Ag8Ga (I4/mmm)
functional: r2SCAN
lattice parameter along the a axis: 8.639 angstrom
c-axis length: 4.127 angstrom
mass per unit volume: 10.06 g cm⁻³
average nearest-neighbor distance ⟨dNN⟩: 2.858 angstrom
separation of the closest pair of atoms: 2.849 angstrom

W3MoSe8 (P-6m2), S-on-Se substitution (site 4 of 4), 1 out of 24
functional: r2SCAN+D3(BJ)
substitution energy: -0.53 eV

Heusler LiNi2Ge, Au-on-Ni substitution, 1 out of 16
functional: r2SCAN+rVV10
substitution energy: 0.75 eV

BaMnCO3F2 (P6_3/m), N-on-O substitution, 1 out of 18
functional: r2SCAN
substitution energy: 3.27 eV